First-principles data

| crystal | symmetry | method | result |
|---|---|---|---|
| Nb4Pd3Pt9 | Cm | r2SCAN | density 16.29 g/cm³; mean distance to the nearest neighbour 2.764 Å; lattice constant a 9.792 Å; lattice constant b 9.172 Å; lattice constant c 7.399 Å; β of the conventional cell 131.4 ° |
| NiPt$_{2}$I$_{9}$ | P321 | PBEsol | density 7.028 g/cm³; mean distance to the nearest neighbour 2.700 Å; lattice constant a 6.692 Å; lattice constant c 9.692 Å; mean distance from Pt to its 6 nearest neighbours 2.703 Å; mean distance from Ni to its 6 nearest neighbours 2.724 Å |
| CaMgFe$_{6}$O$_{10}$ | Amm2 | r2SCAN | density 5.045 g/cm³; mean distance to the nearest neighbour 2.014 Å; lattice constant a 12.64 Å; lattice constant b 2.959 Å; lattice constant c 9.846 Å; mean distance from Ca to its 6 nearest neighbours 2.333 Å |
| In$_{2}$SbP | P$\bar{4}$m2 | r2SCAN | density 5.252 g/cm³; mean distance to the nearest neighbour 2.656 Å; mean distance from P to its 4 nearest neighbours 2.612 Å; mean distance from Sb to its 4 nearest neighbours 2.790 Å |